Calculated properties

At the r²SCAN+U+rVV10 level, C20H28MnNa2O26 [C2/m] shows a 3d orbital population per Mn atom (occupied states) of 5.2, a centre of gravity of the occupied Mn 3d states with respect to the top of the valence band of -1.74 eV, a 1s orbital population per H atom (occupied states) of 0.4, a centre of gravity of the occupied H 1s states with respect to the top of the valence band of -7.87 eV, a 2p orbital population per C atom (occupied states) of 2.3 and a centre of gravity of the occupied C 2p states with respect to the top of the valence band of -6.07 eV.
At the r2SCAN level, Ru3Se8 [R-3] shows a 4d orbital population per Ru atom (occupied states) of 7.1, a centroid of the occupied Ru 4d PDOS (EF = 0) of -2.21 eV, a 4p orbital population per Se atom (occupied states) of 4.1 and a centroid of the occupied Se 4p PDOS (EF = 0) of -3.82 eV.
According to r2SCAN, Ba3Ga2ZrO8 [P-3m1] has a 5p orbital population per Ba atom (occupied states) of 5.9, a centre of gravity of the occupied Ba 5p states with respect to the top of the valence band of -10.84 eV, a 4s orbital population per Ga atom (occupied states) of 0.5, a centre of gravity of the occupied Ga 4s states with respect to the top of the valence band of -5.38 eV, a 4p orbital population per Ga atom (occupied states) of 0.8 and a centre of gravity of the occupied Ga 4p states with respect to the top of the valence band of -3.04 eV.
According to r2SCAN, Bi1 Cs2 F6 Tl1 [Fm-3m] has a 6s orbital population per Bi atom (occupied states) of 1.8, a centre of gravity of the occupied Bi 6s states with respect to the top of the valence band of -8.61 eV, a 6p orbital population per Bi atom (occupied states) of 1.0, a centre of gravity of the occupied Bi 6p states with respect to the top of the valence band of -5.46 eV, a 2p orbital population per F atom (occupied states) of 5.7 and a centre of gravity of the occupied F 2p states with respect to the top of the valence band of -4.11 eV.
According to r2SCAN, Ge4 Hf3 Ni4 [Immm] has a 4p orbital population per Ge atom (occupied states) of 3.2 and a centroid of the occupied Ge 4p PDOS (EF = 0) of -4.05 eV.
At the r²SCAN+U level, Cs3 Mo4 O16 P3 [P1] shows a 5p orbital population per Cs atom (occupied states) of 6.0, a centre of gravity of the occupied Cs 5p states with respect to the top of the valence band of -8.35 eV, a 4d orbital population per Mo atom (occupied states) of 3.9, a centre of gravity of the occupied Mo 4d states with respect to the top of the valence band of -3.36 eV, a 3p orbital population per P atom (occupied states) of 1.0 and a centre of gravity of the occupied P 3p states with respect to the top of the valence band of -6.80 eV.
According to r2SCAN, Ba4 F1 Sn2 [I4/mmm] has a 5p orbital population per Ba atom (occupied states) of 6.0, a centroid of the occupied Ba 5p PDOS (EF = 0) of -14.07 eV, a 5s orbital population per Sn atom (occupied states) of 1.7, a centroid of the occupied Sn 5s PDOS (EF = 0) of -6.15 eV, a 5p orbital population per Sn atom (occupied states) of 4.1 and a centroid of the occupied Sn 5p PDOS (EF = 0) of -0.68 eV.
According to r2SCAN, H8 Li3 N4 Na1 [I-4] has a 2p orbital population per N atom (occupied states) of 4.6, a centre of gravity of the occupied N 2p states with respect to the top of the valence band of -2.51 eV, a 1s orbital population per H atom (occupied states) of 0.4 and a centre of gravity of the occupied H 1s states with respect to the top of the valence band of -5.46 eV.
According to r²SCAN+rVV10, C7H7BrO [P21] has a 4p orbital population per Br atom (occupied states) of 5.0 and a centre of gravity of the occupied Br 4p states with respect to the top of the valence band of -2.30 eV.
At the r2SCAN level, Ga2 Th1 [I41/amd] shows a 4p orbital population per Ga atom (occupied states) of 2.2 and a centroid of the occupied Ga 4p PDOS (EF = 0) of -3.02 eV.
According to r2SCAN, Fe6 Ge1 Si1 [P4/mmm] has a 3p orbital population per Si atom (occupied states) of 3.3 and a centroid of the occupied Si 3p PDOS (EF = 0) of -4.76 eV.
At the r²SCAN+rVV10 level, Bi1 In3 Mg1 [P-1] shows a 6p orbital population per Bi atom (occupied states) of 3.3 and a centroid of the occupied Bi 6p PDOS (EF = 0) of -2.83 eV.
According to r²SCAN+U, Ba3 Np1 O9 U2 [P-3m1] has a 6d orbital population per Np atom (occupied states) of 1.5, a centre of gravity of the occupied Np 6d states with respect to the top of the valence band of -5.74 eV, a 5f orbital population per Np atom (occupied states) of 3.8, a centre of gravity of the occupied Np 5f states with respect to the top of the valence band of -2.43 eV, a 2p orbital population per O atom (occupied states) of 4.8 and a centre of gravity of the occupied O 2p states with respect to the top of the valence band of -4.90 eV.
According to r²SCAN+U, Sr2MnWO6 [P21/c] has a 3d orbital population per Mn atom (occupied states) of 5.2, a centre of gravity of the occupied Mn 3d states with respect to the top of the valence band of -2.26 eV, a 5d orbital population per W atom (occupied states) of 3.0, a centre of gravity of the occupied W 5d states with respect to the top of the valence band of -5.46 eV, a 2p orbital population per O atom (occupied states) of 5.1 and a centre of gravity of the occupied O 2p states with respect to the top of the valence band of -3.49 eV.
At the r2SCAN level, As1 Mg2 Pd5 [Pbam] shows a 4d orbital population per Pd atom (occupied states) of 9.4, a centroid of the occupied Pd 4d PDOS (EF = 0) of -3.29 eV, a 4s orbital population per As atom (occupied states) of 1.7, a centroid of the occupied As 4s PDOS (EF = 0) of -12.12 eV, a 4p orbital population per As atom (occupied states) of 3.7 and a centroid of the occupied As 4p PDOS (EF = 0) of -4.88 eV.
At the r2SCAN level, CsF3 [R-3m] shows a 5p orbital population per Cs atom (occupied states) of 5.9, a centre of gravity of the occupied Cs 5p states with respect to the top of the valence band of -4.01 eV, a 2p orbital population per F atom (occupied states) of 5.3 and a centre of gravity of the occupied F 2p states with respect to the top of the valence band of -1.42 eV.